## Nb<sub>3</sub>CN<sub>2</sub> in Immm
r²SCAN results
formation energy: -1.04 eV/atom

## ordered In<sub>0.5</sub>Ga<sub>0.5</sub>S<sub>0.5</sub>Se<sub>0.5</sub> in C2/m, substitutional lead on the gallium site (Pb<sub>Ga</sub>), 1-in-6 replacement
LDA results
remark: doubtful: the moment doesn't fit the electron count, so bands are partly filled on this k-mesh
total magnetic moment per cell: 0.785 Bohr magnetons
largest atomic spin magnetic moment: 0.122 Bohr magnetons

## Na<sub>2</sub>LaSbTe<sub>2</sub>S<sub>2</sub> in P2/m
r²SCAN results
remark: doubtful
m<sub>e</sub>*: 0.24 m_e

## orthorhombic cesium permanganate in Pnma, (001)-oriented surface, d<sub>slab</sub> = 4.0 Å
MACE-MPA-0 (machine-learned potential) results
surface energy: 0.16 J/m²

## Rh<sub>5</sub>NiIn<sub>6</sub> in P2/m
r²SCAN results
formation energy: -0.44 eV/atom

## NbS (niobium monosulfide) in P-6m2, substitutional iron on the niobium site (Fe<sub>Nb</sub>), dopant: Fe, 25%
r²SCAN results
remark: doubtful
mean density of states in a window of roughly ±0.4 eV centred on E<sub>F</sub>: 0.549 states/eV per atom
electron spin polarization in an energy window around E<sub>F</sub>: -25.81 %
total magnetic moment per cell: 3.222 Bohr magnetons
largest atomic spin magnetic moment: 3.170 Bohr magnetons

## CdPbAs2 in I-42d, neutral As vacancy, 32-atom cell
r²SCAN results
mean outward displacement of first-shell atoms from the defect site: 0.046 Å
greatest distance moved by any host atom: 0.558 Å

## HfPdSi in P21/m, In substituting for Si (next to 4 Hf and 5 Pd), 1 in 12
r²SCAN results
a: 6.611 Å
b lattice parameter: 3.917 Å
c-axis length: 11.35 Å
average bond length at the dopant site (9 nearest neighbors): 2.745 Å
relative change in volume per atom: 1.750 %

## β-gallium selenide, substitutional ruthenium on the gallium site (Ru<sub>Ga</sub>), 1-in-16 replacement
MS1 results
total magnetic moment per cell: 0.998 Bohr magnetons
largest atomic spin magnetic moment: 0.657 Bohr magnetons

## CN in Pnnm, substitutional selenium on the nitrogen site (Se<sub>N</sub>), 1-in-32 replacement
r²SCAN results
energy of substitution: 9.21 eV

## NbMoNi<sub>2</sub>Al<sub>4</sub> in P-4m2, neutral aluminum vacancy (V<sub>Al</sub>) (next to 4 Al, 4 Nb and 4 Ni), 32 atoms per supercell
r2SCAN+SOC results
mean density of states in a window of roughly ±0.4 eV centred on E<sub>F</sub>: 0.786 states/eV per atom

## Cs<sub>2</sub>Ga<sub>2</sub>AsPO in Cm
OFR2 results
m<sub>e</sub>*: 0.32 m_e

## Co<sub>2</sub>AgAl<sub>3</sub> in P4/mmm, (110)-oriented surface, d<sub>slab</sub> = 4.0 Å
GGA-PBEsol results
mean nearest-neighbour distance: 2.490 Å
film thickness t from the outermost nuclear positions: 2.115 Å
smallest interatomic separation: 2.421 Å

## SrMnNiAs2 in I-4m2
SevenNet-l3i5 (machine-learned potential) results
formation energy: -0.65 eV/atom

## cubic Laves phase YbFe<sub>2</sub> in Fd-3m
GGA-PBEsol results
mean density of states in a window of roughly ±0.4 eV centred on E<sub>F</sub>: 3.727 states/eV per atom
electron spin polarization in an energy window around E<sub>F</sub>: -32.32 %
largest atomic spin magnetic moment: 1.546 Bohr magnetons

## Cs2SrSn2S4 in C2/m, (110) surface, 7.9 Å film
r²SCAN results
E<sub>vac</sub> − E<sub>VBM</sub>: 4.23 eV